{"formula": "hexagonal GaN", "case": "S_N-Li_Ga, spin-1/2 center with charge 0, near-Cs symmetry", "xc": "r2SCAN on HSE06 geometries", "net spin on all the Ga atoms [electrons]": -0.02, "net spin on all the Li atoms [electrons]": 0.02, "net spin on all the N atoms [electrons]": 0.96, "net spin on all the S atoms [electrons]": 0.03}